DFT results

Ca9FeO10 (C2/m, no. 12), element: Fe; harmonic phonons (r2SCAN+U, with PBEsol+U's Born charges); lowest ω_opt(Γ) (r2SCAN+U, < 0 if imaginary): 116 cm^-1; r2SCAN+U wavenumber of the highest optical mode at Γ excluding the non-analytical term: 508 cm^-1; wavenumber of the softest cell-doubling mode from r²SCAN+U (negative when imaginary): 82 cm^-1; wavenumber of the largest imaginary mode at the r²SCAN+U level (written as negative, 0 if absent): 0 cm^-1; maximum phonon frequency (r2SCAN+U): 566 cm^-1; ⟨ωph⟩ (r2SCAN+U): 293 cm^-1
LaMoO3 (Pnma); HSE06; max. atomic moment: 1.55 μB; saturation magnetic polarisation Js: 0.00 T; E(lowest non-FM order) − E(FM): -168 meV per magnetic atom
Ba5SnBr4 (I4/m, no. 87); r2SCAN; elastic shear modulus: 12 GPa; elastic modulus (E): 32 GPa
MnCu3 (P63/mmc, no. 194); r2SCAN; calculated energy gap: 0.00 eV
Pd9S8 (Fm-3m, no. 225); LDA; heat of formation: -0.19 eV per atom
PtInSe3 (P-3m1, no. 164); rev-vdW-DF2; heat of formation: -0.39 eV per atom
TlPrTe2 (R-3m), carriers: electrons; a thermal average over PBEsol's bands (fitted to HSE06's); electron conductivity mass m*c from the HSE06 band structure: 0.742 mₑ
HgGe2O5 (Pbam, no. 55), wavelength: 355, thickness: 2000, diameter: 80, bias: 5, gap: HSE06, bands: semilocal, hole mobility: 12.3; HSE06, with r2SCAN's spin-orbit correction (remark: with an input set by hand); calculated band gap energy Eg of the photodiode material: 2.29 eV
Co3Ni2Pt (Cmmm); r2SCAN; volume per atom: 11.6 Å^3/atom
Os8Al4Ge3Si6 (C2/c, no. 15); r2SCAN; volume per atom: 14.3 Å^3/atom
TlIn3S3 (Pnnm, no. 58), temperature: 300, bands: hse06, carriers: electrons, doping: 19; strained cells' levels (r2SCAN, without spin-orbit coupling); deformation potential constant E1 for electrons: 2.2 eV
Ga4Sb3As(102) surface (I-42m, no. 121); r2SCAN+rVV10; ionisation energy: 4.81 eV